{"formula": "GaAs", "case": "V_As–H_i, charge +1, spin 1/2, about Cs symmetry, nucleus: As with 4 Ga at 2.45 Å, 6.22 Å from the atom with the most spin", "xc": "hybrid DFT (HSE06)", "remark": "this charge is never the stable one; rough, as it's sensitive to the k-mesh", "⁷⁵As nuclear quadrupole coupling constant [MHz]": 5.98, "EFG asymmetry (V_xx − V_yy)/V_zz": 0.44}
{"formula": "alpha-quartz SiO2", "sg": "P3221", "case": "Al on Si's site next to As on Si's site, charge +1, spin 1/2, about C1 symmetry, nucleus: As with 4 O at 1.65 to 1.68 Å, part of the defect, 4.05 Å from the atom with the most spin", "xc": "PBEsol on HSE06 geometries", "remark": "HSE06, which gave the structure, may spread the hole too far", "⁷⁵As nuclear quadrupole coupling constant [MHz]": -32.3, "integrated spin magnetization in the atom's Voronoi volume [electrons]": 0.000}
{"formula": "monoclinic HfO2", "case": "point defect As_Hf, charge 0, spin 1/2, about C1 symmetry, nucleus: As with 3 O at 1.79 to 1.81 Å, part of the defect and with the most spin", "xc": "PBEsol on HSE06 geometries", "remark": "this charge is never the stable one", "⁷⁵As nuclear quadrupole coupling constant [MHz]": -74.1, "integrated spin magnetization in the atom's Voronoi volume [electrons]": 0.300}
{"formula": "ZnO", "case": "point defect As_O, charge 0, spin 1/2, about Cs symmetry, nucleus: As with 4 Zn at 2.33 to 2.35 Å, part of the defect and with the most spin", "xc": "PBEsol on HSE06 geometries", "⁷⁵As nuclear quadrupole coupling constant [MHz]": 209, "integrated spin magnetization in the atom's Voronoi volume [electrons]": 0.440}
{"formula": "4H-SiC", "sg": "P63mc", "case": "As_Si–O_i, 4H polytype, charge 0, spin 1/2, on the quasi-cubic site of Si, about C1 symmetry, nucleus: As with 4 C at 1.89 to 1.92 Å, part of the defect, 3.66 Å from the atom with the most spin", "xc": "DD-PBE0 on HSE06 geometries", "remark": "this charge is never the stable one; probably depends on the cell's size", "⁷⁵As nuclear quadrupole coupling constant [MHz]": -27.0, "integrated spin magnetization in the atom's Voronoi volume [electrons]": 0.009}
{"formula": "β-Si3N4", "case": "point defect As_N, charge -1, spin 1/2, on the N site with 3 Si at a mean 1.74 Å, about C1 symmetry, nucleus: As with 3 Si at 2.15 to 2.25 Å, part of the defect, 2.25 Å from the atom with the most spin", "xc": "DD-PBE0 on HSE06 geometries", "remark": "this charge is never the stable one", "⁷⁵As nuclear quadrupole coupling constant [MHz]": 48.5, "integrated spin magnetization in the atom's Voronoi volume [electrons]": 0.005}
{"formula": "monoclinic ZrO2", "case": "point defect As_Zr, charge -2, spin 1/2, about C1 symmetry, nucleus: As with 2 O at 1.84 to 1.85 Å, part of the defect and with the most spin", "xc": "r2SCAN on HSE06 geometries", "remark": "this charge is never the stable one", "⁷⁵As nuclear quadrupole coupling constant [MHz]": -239, "integrated spin magnetization in the atom's Voronoi volume [electrons]": 0.579}
{"formula": "diamond (C)", "case": "point defect As_C, charge 0, spin 1/2, about C3v symmetry, nucleus: As with 4 C at 1.77 to 1.79 Å, part of the defect and with the most spin", "xc": "r2SCAN on HSE06 geometries", "remark": "the cell is far too small for this state", "⁷⁵As nuclear quadrupole coupling constant [MHz]": -20.5, "integrated spin magnetization in the atom's Voronoi volume [electrons]": 0.065}